Computed values

compound & symmetry & system & method & remark & result \\
\hline
alpha-alumina & - & complex formed by an Al vacancy and substitutional Ge on the Al site, charge +1, spin 3/2, about C3 symmetry, nucleus: Al with 6 O at 1.85 to 1.97 Å, 4.0 Å from the atom with the most spin, mean of 3 alike & DD-PBE0 on HSE06 geometries & a state with opposed spins is lower; the ground state is unsure & ²⁷Al nuclear quadrupole coupling constant (NQCC) 3.03 MHz; integrated spin magnetization in the atom's Voronoi volume 0.005 electrons \\
wurtzite AlN & P63mc & interstitial N, charge -2, spin 1/2, about Cs symmetry, nucleus: Al with 5 N at 1.92 to 2.06 Å, 1.97 Å from the atom with the most spin & DD-PBE0 on HSE06 geometries & this charge is never the stable one; the sign means little, as η is near 1 & ²⁷Al nuclear quadrupole coupling constant (NQCC) 0.79 MHz \\